DFT results

non-crystalline (SnO2)0.68(ZnO)0.14(HfO2)0.12(GeO2)0.06 by r²SCAN+rVV10 (remark: a learned potential made the glass) → mass density (ρ) 6.72 g/cm3
a-W75Hf11Ni8Si6 (at.%) by DFT (r2SCAN) (remark: a learned potential made the glass; some cells are partly ordered) → mass density (ρ) 16.7 g/cm3